Simulation summary

crystal  symmetry  system  functional  remark  result
Ti₂In  Cmcm  -  r²SCAN  -  density of states within about 0.2 eV of the Fermi level 0.860 states/eV per atom
MoAl2  Cmcm  (001) surface, 5.5 Å film  r2SCAN+D3(BJ)  -  density of states within about 0.2 eV of the Fermi level 0.789 states/eV per atom
La₄YSe₅ (110) surface  I4/mmm  8.9 Å film  HSE06  -  density of states within about 0.2 eV of the Fermi level 0.372 states/eV per atom
Ti₄Pt₄GeSi₃  R3m  V_Ti× defect (site 4 of 4), 36-atom cell, from the pure elements  vdW-DF2  doubtful: it includes the strain energy of another functional's geometry  formation energy 2.89 eV